When Mg2Ag2Sn (P4/mbm, no. 127) is calculated with r²SCAN, the imaginary part of the interband dielectric function at 3 eV is 6.8 and the imaginary part of the interband dielectric function at 5 eV is 2.2.
We ran r²SCAN on BaCuScSe3 (Cmcm, no. 63) and found that its Vzz at the Ba nucleus is -2.42 ×10²¹ V/m², its (Vxx − Vyy)/Vzz at the Ba site is 0.81, its Ba NQCC (absolute value) is 13.8 MHz, its maximum barium nuclear quadrupole resonance (NQR) frequency is 7.62 MHz, its Vzz at the Cu nucleus is -0.57 ×10²¹ V/m² and its (Vxx − Vyy)/Vzz at the Cu site is 0.55.
We ran r²SCAN on Ta2WRh (P4/mmm) and found that its C_abs/V of a small sphere in water (400–700 nm) is 11 μm²/μm³ and its C_abs/V of a small sphere in water (700–1350 nm) is 3.7 μm²/μm³.
When NaBeInF4 (P21/m, no. 11) is calculated with r2SCAN+rVV10, the Vzz at the Na nucleus is -0.93 ×10²¹ V/m², the (Vxx − Vyy)/Vzz at the Na site is 0.48, the Na NQCC (absolute value) is 2.34 MHz, the maximum sodium nuclear quadrupole resonance (NQR) frequency is 1.22 MHz, the Vzz at the Be nucleus is -0.25 ×10²¹ V/m² and the (Vxx − Vyy)/Vzz at the Be site is 0.74.
We ran r²SCAN on Y3ScO6 (Cmc21) and found that its stiffness coefficient c11 is 245 GPa, its stiffness coefficient c12 is 90.6 GPa, its stiffness coefficient c13 is 79.0 GPa, its stiffness coefficient c22 is 276 GPa, its stiffness coefficient c23 is 70.0 GPa and its stiffness coefficient c33 is 334 GPa.
We ran r2SCAN+rVV10 on C16H24N2NiO14S2 (P-1, no. 2) and found that its 2p orbital population per C atom (occupied states) is 2.7, its barycentre of the filled part of the C 2p band referenced to the valence band edge Ev is -5.44 eV, its 2p orbital population per O atom (occupied states) is 4.8, its barycentre of the filled part of the O 2p band referenced to the valence band edge Ev is -4.38 eV, its 3p orbital population per S atom (occupied states) is 3.8 and its barycentre of the filled part of the S 3p band referenced to the valence band edge Ev is -3.00 eV.
We ran r2SCAN+rVV10 on Sb2Te5 (C2/m, no. 12) and found that its stiffness coefficient c44 is 19.8 GPa, its stiffness coefficient c55 is 4.1 GPa, its stiffness coefficient c66 is 5.5 GPa, its stiffness coefficient c15 is 0.8 GPa, its stiffness coefficient c25 is -7.4 GPa and its stiffness coefficient c35 is -5.8 GPa.
When TaW (P21/m, no. 11) is calculated with r²SCAN, the plasma energy is 7.19 eV, the Fermi-surface rms average of vF is 6.58 ×10⁵ m/s, the resistivity–mean free path product (ρλ) is 7.07 ×10⁻¹⁶ Ω m², the lowest plasma frequency ωp is 6.80 eV, the ħω_p (max) is 7.74 eV and the figure of merit ρλ along the optimal transport axis is 6.08 ×10⁻¹⁶ Ω m².
When La4SbPTe2 (P2/m, no. 10) is calculated with r2SCAN+rVV10, the volume per atom is 32.5 Å³/atom.
We ran r2SCAN+rVV10 on Cs5TcO4F2 (Amm2) and found that its 5p orbital population per Cs atom (occupied states) is 5.9, its barycentre of the filled part of the Cs 5p band referenced to the valence band edge Ev is -9.77 eV, its 4d orbital population per Tc atom (occupied states) is 4.7, its barycentre of the filled part of the Tc 4d band referenced to the valence band edge Ev is -5.01 eV, its 2p orbital population per O atom (occupied states) is 5.0 and its barycentre of the filled part of the O 2p band referenced to the valence band edge Ev is -4.33 eV.
When Ni2RhZnN (P4/mmm) is calculated with r²SCAN, the Vzz at the Ni nucleus is 4.59 ×10²¹ V/m², the (Vxx − Vyy)/Vzz at the Ni site is 0.77, the Ni NQCC (absolute value) is 18.0 MHz, the maximum nickel nuclear quadrupole resonance (NQR) frequency is 9.85 MHz, the Vzz at the Rh nucleus is 3.05 ×10²¹ V/m² and the (Vxx − Vyy)/Vzz at the Rh site is 0.00.
We ran r2SCAN+rVV10 on Pd2PtBi6 (P-31m, no. 162) and found that its color coordinate L* is 87, its a* is -1, its yellowness (b*) is 0.00 and its CIELAB chroma C* is 1.
When Y3Pd4Al7 (C2/m, no. 12) is calculated with r²SCAN, the imaginary part of the interband dielectric function at 3 eV is 8.6 and the imaginary part of the interband dielectric function at 5 eV is 7.8.
When KCuHgS2 (P2/c, no. 13) is calculated with r2SCAN+rVV10, the nearest-neighbour bond length d(Cu–S) is 2.12 Å, the nearest-neighbour bond length d(Hg–S) is 2.62 Å and the nearest-neighbour bond length d(K–S) is 3.18 Å.
When Ni2In-type MnCoSi is calculated with r²SCAN, the d ln μ/d ln V of the magnetic moment μ is 1.04 and the bulk modulus (K) is 166 GPa.
When Fe2NiIr (Cmmm, no. 65) is calculated with r²SCAN, the C_abs/V of a small sphere in water (400–700 nm) is 9.1 μm²/μm³ and the C_abs/V of a small sphere in water (700–1350 nm) is 3.2 μm²/μm³.